DFT results

We ran r2SCAN on an In atom (neighbours O at 2.04, 2.17, 2.18, 2.25, 2.32 and 2.56 Å; nearest metal Zn at 3.12 Å; 5.46 Å from the defect) at an O vacancy (charge +1; the missing O was bonded to 1 Ga and 2 Zn; nearest metals Ga at 1.7 Å, Zn at 2.1 Å, Zn at 2.4 Å, Ga at 3.2 Å and Ga at 3.4 Å) in a-InGaZnO4 (remark: not checked against measurements; a learned potential made the glass; it may ionize in a larger cell; this method's Ga and In couplings were 30 to 70% too small in two measured radicals; the isotropic part lacks core polarization; this form is never the stable one in HSE06) and found that its A_iso(¹¹⁵In) is 83.8 MHz, its smallest-magnitude principal value of the ¹¹⁵In hyperfine tensor is 82.5 MHz, its intermediate-magnitude principal value of the ¹¹⁵In hyperfine tensor is 82.6 MHz and its principal hyperfine parameter Aii of ¹¹⁵In (largest in magnitude) is 86.5 MHz.